ZnGaInO4 in P2/m, Si substitutional on Ga adjacent to a F interstitial (Si_Ga–F_i), ordered-cation model, N↑ − N↓ equivalent to 1 μB at q = +1 and 0 μB at q = 0, q = 0 not in its lowest-energy configuration but a metastable one
functional: HSE06 + one-dimensional multiphonon theory
remark: the same atoms are lower as another defect; one vibration describes it poorly; from an extrapolated curve; such values missed their lab check badly, and real capture can be far faster
direct multiphonon capture cross-section at 300 K (hole capture at charge 0): 1.1e-15 cm²
direct multiphonon capture cross-section at 150 K (hole capture at charge 0): 2.1e-16 cm²
direct multiphonon capture cross-section at 450 K (hole capture at charge 0): 2.2e-15 cm²
direct multiphonon capture coefficient at 300 K (hole capture at charge 0): 8.6e-09 cm³/s
activation energy of the capture cross-section near 300 K (hole capture at charge 0): 0.05 eV

alpha-Al2O3 in R-3c, C substitutional on O adjacent to a H interstitial (C_O–H_i), total spin moment of 0 μB in the +3 charge state and 1 μB in the +2 charge state, with a metastable structure in the +2 charge state
functional: HSE06 + one-dimensional multiphonon theory
remark: it has rearranged away from the named sites; one charge is never the lowest (negative U); the carrier changes its orbital on the way; one vibration describes it poorly; from an extrapolated curve; such values missed their lab check badly, and real capture can be far faster
direct multiphonon capture cross-section at 300 K (electron capture at charge +3): 5.1e-14 cm²
direct multiphonon capture cross-section at 150 K (electron capture at charge +3): 9.6e-14 cm²
direct multiphonon capture cross-section at 450 K (electron capture at charge +3): 3.9e-14 cm²
direct multiphonon capture coefficient at 300 K (electron capture at charge +3): 9.6e-07 cm³/s
activation energy of the capture cross-section near 300 K (electron capture at charge +3): -0.02 eV

baddeleyite-type HfO2, Mg substitutional on Hf adjacent to a Ti substitutional on Hf (Mg_Hf–Ti_Hf), N↑ − N↓ equivalent to 1 μB at q = -1 and 0 μB at q = -2
functional: HISS + one-dimensional multiphonon theory with HSE06 coupling
remark: one charge is never the lowest (negative U); the carrier changes its orbital on the way; the host also self-traps holes; from an extrapolated curve; near or past the s-wave limit, so it only shows fast capture; such values missed their lab check badly, and real capture can be far faster
direct multiphonon capture cross-section at 300 K (hole capture at charge -2): 2.8e-12 cm²

beta-Ga2O3, Be substitutional on Ga adjacent to an O vacancy defect (Be_Ga–v_O), Ga site: 4-fold O coordination, mean distance 1.84 Å, O site: 3-fold Ga coordination, mean distance 1.91 Å, net moment 1 μB (q = 0) and 0 μB (q = -1), metastable geometry for q = -1
functional: HSE06 + one-dimensional multiphonon theory
remark: one charge is never the lowest (negative U); such values missed their lab check badly, and real capture can be far faster
direct multiphonon capture cross-section at 300 K (electron capture at charge 0): 2.1e-16 cm²
direct multiphonon capture cross-section at 150 K (electron capture at charge 0): 1.2e-18 cm²
direct multiphonon capture cross-section at 450 K (electron capture at charge 0): 1.6e-15 cm²
direct multiphonon capture coefficient at 300 K (electron capture at charge 0): 4.8e-09 cm³/s
activation energy of the capture cross-section near 300 K (electron capture at charge 0): 0.15 eV

cubic diamond (C), substitutional In (In_C), N↑ − N↓ equivalent to 1 μB at q = 0 and 0 μB at q = -1
functional: r2SCAN + one-dimensional multiphonon theory with HSE06 coupling
remark: the carrier changes its orbital on the way; from an extrapolated curve; other routes probably dominate; such values missed their lab check badly, and real capture can be far faster
direct multiphonon capture cross-section at 300 K (hole capture at charge -1): 5.3e-22 cm²

cubic In2O3, Ru substitutional on In (Ru_In), In site type: 6 × O at mean 2.18 Å, spin polarization 3 μB at q = +2 and 2 μB at q = +1
functional: HISS + one-dimensional multiphonon theory with HSE06 coupling
remark: the host also self-traps holes; the repulsion is overstated; such values missed their lab check badly, and real capture can be far faster
direct multiphonon capture cross-section at 300 K (hole capture at charge +1): 9.1e-23 cm²

4H-SiC, As substitutional on Si adjacent to a Cl substitutional on C (As_Si–Cl_C), hk configuration, Si(h) and C(k) sites, total magnetic moment 1 μ_B for q = +3 and 0 μ_B for q = +2
functional: HISS + one-dimensional multiphonon theory with HSE06 coupling
remark: the pair isn't bound at some charges; the repulsion is overstated; such values missed their lab check badly, and real capture can be far faster
direct multiphonon capture cross-section at 300 K (hole capture at charge +2): 6.8e-23 cm²

Si, substitutional C adjacent to a Cl interstitial (C_Si–Cl_i), total spin moment of 1 μB in the 0 charge state and 0 μB in the -1 charge state, with a metastable structure in the 0 charge state
functional: HSE06 + one-dimensional multiphonon theory
remark: it has rearranged away from the named sites; such values missed their lab check badly, and real capture can be far faster
direct multiphonon capture cross-section at 300 K (electron capture at charge 0): 9.1e-16 cm²
direct multiphonon capture cross-section at 150 K (electron capture at charge 0): 9.6e-16 cm²
direct multiphonon capture cross-section at 450 K (electron capture at charge 0): 7.6e-16 cm²
direct multiphonon capture coefficient at 300 K (electron capture at charge 0): 1.9e-08 cm³/s
activation energy of the capture cross-section near 300 K (electron capture at charge 0): -0.01 eV

anatase TiO2 in I4_1/amd, Cu substitutional on Ti (Cu_Ti), N↑ − N↓ equivalent to 5 μB at q = +2 and 4 μB at q = +1
functional: DD-r2SCAN + one-dimensional multiphonon theory with HSE06 coupling
remark: the same atoms are lower as another defect; the host also self-traps holes; from an extrapolated curve; such values missed their lab check badly, and real capture can be far faster
direct multiphonon capture cross-section at 300 K (hole capture at charge +1): 1.4e-15 cm²

GaN, Mn substitutional on Ga adjacent to a N vacancy defect (Mn_Ga–v_N), N↑ − N↓ equivalent to 5 μB at q = 0 and 4 μB at q = -1
functional: DD-r2SCAN + one-dimensional multiphonon theory with HSE06 coupling
remark: other routes probably dominate; such values missed their lab check badly, and real capture can be far faster
direct multiphonon capture cross-section at 300 K (electron capture at charge 0): 2.6e-17 cm²